{"formula": "β-N4Si3", "case": "C_{Si}–C_{N} complex, q = -3, 3-fold coordinated N site, host N–Si bond lengths 1.73–1.74 Å", "xc": "DFT-r2SCAN", "remark": "such values missed their lab check; the frozen core may make Si's shifts 10 to 20% too large", "initial-state Si 2p core-level shift ΔEB with respect to the perfect crystal for the atom at 3.6 Å from the defect centre [eV]": -2.06, "initial-state Si 2p core-level shift ΔEB with respect to the perfect crystal for the atom at 3.7 Å from the defect centre [eV]": -2.17}
{"formula": "4H-CSi", "sg": "P6_3mc, #186", "case": "P_{Si}–P_{C} complex, 4H, q = 0, C site (4 × Si at 1.88–1.90 Å) + Si site (4 × C at 1.88–1.89 Å)", "xc": "DFT-r2SCAN", "remark": "such values missed their lab check", "initial-state Si 2p core-level binding-energy shift relative to the perfect crystal, averaged over 3 atoms 3.5 Å from the defect center [eV]": -0.07, "initial-state C 1s core-level binding-energy shift relative to the perfect crystal, averaged over 3 atoms 4.1 Å from the defect center [eV]": -0.15, "initial-state C 1s core-level binding-energy shift relative to the perfect crystal, averaged over 3 atoms 5.1 Å from the defect center [eV]": -0.18}
{"formula": "alpha-quartz SiO2", "sg": "P3221", "case": "Sn on Si's site next to a vacancy of Si, charge 0", "xc": "DFT-r2SCAN", "remark": "such values missed their lab check", "initial-state Si 2p core-level shift ΔEB with respect to the perfect crystal for the atom at 3.6 Å from the defect centre [eV]": 0.53, "initial-state Si 2p core-level shift ΔEB with respect to the perfect crystal for the atom at 3.9 Å from the defect centre [eV]": -0.39, "initial-state O 1s core-level shift ΔEB with respect to the perfect crystal for the atom at 3.9 Å from the defect centre [eV]": 0.33, "initial-state Si 2p core-level shift ΔEB with respect to the perfect crystal for the atom at 4.5 Å from the defect centre [eV]": -0.45, "initial-state O 1s core-level shift ΔEB with respect to the perfect crystal for the atom at 4.5 Å from the defect centre [eV]": 0.39}
{"formula": "diamond cubic Si", "sg": "Fd-3m, #227", "case": "H_{i} center, q = +1", "xc": "DFT-r2SCAN", "remark": "such values missed their lab check; one k-point can split like atoms by about 0.3 eV; the frozen core may make Si's shifts 10 to 20% too large", "initial-state Si 2p core-level binding-energy shift relative to the perfect crystal, averaged over 2 atoms 1.6 Å from the defect center [eV]": 1.02, "initial-state Si 2p core-level binding-energy shift relative to the perfect crystal, averaged over 6 atoms 3.1 Å from the defect center [eV]": 0.38, "initial-state Si 2p core-level binding-energy shift relative to the perfect crystal, averaged over 7 atoms 4.0 Å from the defect center [eV]": 0.31}